With GGA-PBEsol, we obtain for Ti2Rh4SiGe (space group Cmmm) (+0.75% biaxial strain in the (001) plane) a first-shell Si bond distance (max.) of 2.794 Å and an out-of-plane strain normal to (001) of -0.424 %. Calculations on Co4HfNbSi4 (space group Cmmm) (+2.4% uniaxial strain along [100]) with r²SCAN yield a first-shell Si bond distance (max.) of 2.322 Å and an average Poisson strain of -0.520 %. With r²SCAN, we obtain for Sn2GeSi (space group Pmm2) (at 1 GPa) a first-shell Si bond distance (max.) of 2.593 Å and a volumetric strain of -1.651 %. Calculations on SiSn (space group Imm2, #44) with r²SCAN yield a first-shell Si bond distance (max.) of 2.632 Å. With HSE, we obtain for CGeSiSn (space group Cc, #9) (under 2.5 GPa pressure) a first-shell Si bond distance (max.) of 1.910 Å and a volumetric strain of -2.107 %. With HSE06+D3, we obtain for orthorhombic silicon disulfide (-3% uniaxial strain parallel to [100]) a first-shell Si bond distance (max.) of 2.125 Å. With HSE, we obtain for orthorhombic tridymite (silicon dioxide) (space group C222_1, #20) (under biaxial strain of +2% in the (100) plane) a first-shell Si bond distance (max.) of 1.613 Å and an out-of-plane strain normal to (100) of 1.242 %. Calculations on Si3C (space group C2/m) (+0.75% biaxial strain in the (001) plane) with GGA-PBEsol yield a first-shell Si bond distance (max.) of 2.530 Å. With r²SCAN, we obtain for GeSi (space group Pmma, #51) (under biaxial strain of +3% in the (010) plane) a first-shell Si bond distance (max.) of 2.426 Å and an out-of-plane strain normal to (010) of -1.106 %. With r2SCAN+D3(BJ), we obtain for pyrophyllite dehydroxylate (Al2O11Si4) (-1.5% uniaxial strain parallel to [010]) a first-shell Si bond distance (max.) of 1.636 Å and an average Poisson strain of 0.343 %. With HSE, we obtain for silicon carbide (space group C2/m, #12) (-1.2% uniaxial strain parallel to [100]) a first-shell Si bond distance (max.) of 1.916 Å and an average Poisson strain of 0.158 %. With HSE, we obtain for Ag2CdSiS4 (space group Pmn21) a first-shell Si bond distance (max.) of 2.143 Å. With r²SCAN, we obtain for TiMoGe2Si2 (space group Amm2) (+2% uniaxial strain along [001]) a first-shell Si bond distance (max.) of 2.774 Å and an average Poisson strain of -0.444 %. With r²SCAN, we obtain for GeSi4Sn3 (space group Cmm2, #35) (under biaxial strain of +4.5% in the (001) plane) a first-shell Si bond distance (max.) of 2.631 Å and an out-of-plane strain normal to (001) of -3.701 %. Calculations on GeSi2Sn3 (space group Imm2, #44) (under biaxial strain of -0.5% in the (001) plane) with HSE yield a first-shell Si bond distance (max.) of 2.604 Å and an out-of-plane strain normal to (001) of 0.423 %. Calculations on Ge2Si3Sn5 (space group Imm2, #44) (under biaxial strain of -1.6% in the (100) plane) with r²SCAN yield a first-shell Si bond distance (max.) of 2.600 Å and an out-of-plane strain normal to (100) of 1.276 %. Calculations on La2MnCoSi6 (space group Amm2) (-0.75% biaxial strain in the (001) plane) with r²SCAN yield a first-shell Si bond distance (max.) of 2.300 Å and an out-of-plane strain normal to (001) of 0.524 %. With HSE, we obtain for wurtz-stannite CdCu2Se4Si (+1% uniaxial strain parallel to [100]) a first-shell Si bond distance (max.) of 2.297 Å and an average Poisson strain of -0.328 %. With r²SCAN, we obtain for CaLaNi2Si4 (calcium lanthanum nickel silicide) (space group Amm2, #38) (under 6 GPa pressure) a first-shell Si bond distance (max.) of 2.382 Å and a volumetric strain of -4.947 %.